DFT results

formula & case & method & remark & result \\
\hline
V_O–S complex near the a-Al2O3/a-InGaZnO4 interface & 0.4 Å deep in a-Al2O3, measured from interface 2 & hybrid DFT (HSE06) & one site in one model; includes a wider rearrangement of the stack; an unsure charge correction; a lower structure may be missing; not checked against measurements & binding energy of S relative to a free S atom (positive if bound), charge state +2 before and after binding 2.63 eV; energy gain on capture of a free S atom (positive if bound), Fermi level at the centre of the a-InGaZnO4 gap 2.63 eV; binding energy with respect to atomic S (positive = exothermic binding) at EF = EC of amorphous InGaZnO4 2.65 eV \\
V_O–S complex near the a-SiO2/a-InGaZnO4 interface & 1.3 Å deep in a-InGaZnO4, measured from interface 1 & HISS & one site in one model; not checked against measurements & binding energy of S relative to a free S atom (positive if bound), charge state 0 before and after binding 4.35 eV; binding energy with respect to atomic S (positive = exothermic binding) at EF = EC of amorphous InGaZnO4 4.35 eV \\
V_O–S complex near the a-Al2O3/a-InGa3Zn2O8 interface & 0.7 Å deep in a-Al2O3, measured from interface 1 & HISS & one site in one model; a lower structure may be missing; includes a wider rearrangement of the stack; an unsure charge correction; not checked against measurements & binding energy of S relative to a free S atom (positive if bound), Fermi level at the VBM of amorphous InGa3Zn2O8 6.04 eV \\